First-principles data

[r2SCAN] Ta3Co2Ga2 (space group I4/mmm): shear modulus μ = 48 GPa, Young's modulus (Y) = 131 GPa
[r2SCAN+U] hexagonal cobalt monoxide: site magnetic moment (max.) = 2.46 Bohr magnetons, magnetisation μ0M = 0.00 T, energy advantage of parallel spin alignment over the best alternative arrangement = -56 meV per magnetic atom; vs observed: CoO (Fm-3m): ordered moment 3.8 μB (for Co, bulk)
[r2SCAN] Zr19Te21 (10-10) surface (space group P31m): specific surface energy = 0.90 J m⁻²
[r2SCAN+rVV10] Cs2Sr3Ti4O11F2 (space group Amm2): B0 = 80 GPa
[r2SCAN] NbTaN2 (space group P-6): net magnetization = 0.00 μ_B/atom
[the study of adsorption in HSE06+D4 (starting from r2SCAN's structures)] CrAlZnSe4 (110) surface (space group Imma), slab: large: NH3 adsorption energy (HSE06+D4) = -1.40 eV
[r2SCAN+U] WAgO4 (space group P-1): formation energy per atom = -1.52 eV per atom
[r2SCAN] AgCu5Ba3Li (001) surface (space group P21/m): specific surface energy = 0.34 J m⁻²
[r2SCAN+rVV10] CuHgTeI (space group Pmma), (001) surface: specific surface energy = 0.26 J m⁻²
[r2SCAN] Sn2Ir2LiGe2 (space group Cmce): B0 = 135 GPa
[r2SCAN] Ni3Hf3Sb4 (space group I-43d): average volume per atom = 18.4 A^3/atom
[r2SCAN] Pb2GeO4 (space group P42/mbc): average volume per atom = 15.6 A^3/atom
[HSE06] 2H-BaNiO3 (space group P63/mmc): computed minimum direct band gap = 3.26 eV
[r2SCAN+U+rVV10] Cu3YO6 (space group C2/m): D_calc = 5.51 g cm⁻³, energy relative to competing phases = 138 meV atom⁻¹
[r2SCAN] Ru3Al2Te (space group P4/nmm): formation energy per atom = -0.38 eV per atom
[r2SCAN] In2PtBa (space group Cmcm): shear modulus μ = 25 GPa, Young's modulus (Y) = 64 GPa
[r2SCAN] Al5Cu2Li3S10 (space group Pna21): electron density-of-states effective mass = 0.48 m_0, hole density-of-states effective mass = 2.75 m_0, minimum interband spacing to the next-higher band over near-edge electron states = 0.00 eV, minimum directional electron effective mass = 0.32 m_0, m*e along the heaviest axis = 0.67 m_0, splitting between the spin-up and spin-down conduction band minima = 0.00 eV
[BEEF-vdW, on RPBE's structures] SrLa2Sb2Se3 (space group P4/nmm), (001) surface, slab: large: E_ads(O) from BEEF-vdW = 0.66 eV
[LDA] MnP-type rhodium monoarsenide: B0 = 193 GPa
[r2SCAN] WTaLiO6 (space group P42nm): formation energy per atom = -2.64 eV per atom
[HSE06] In4SnSe2S6 (space group Pmma): computed minimum direct band gap = 1.57 eV
[r2SCAN+rVV10] Au2BaO2 (103) surface (space group I41/amd) (remark: may be polar): specific surface energy = 0.93 J m⁻²
[r2SCAN] La3NaGeSe3 (space group I4132): formation energy per atom = -1.86 eV per atom
[r2SCAN] half-Heusler PtScSb (110) surface: semilocal ionization energy = 4.06 eV, electron affinity at the semilocal level = 3.31 eV